Q: What does DFT (LDA) give for the (101) surface of Zr2Fe (space group I4/mcm) (6.3 Å film)?
A: The density of states within about 0.2 eV of the Fermi energy is 1.421 states/eV per atom.

Q: What does DFT-PBE give for Ti2CN (space group P4/mmm)?
A: The density of states within about 0.2 eV of the Fermi energy is 0.310 states/eV per atom and the mean carrier speed at the Fermi energy is 6.068 10⁵ m/s.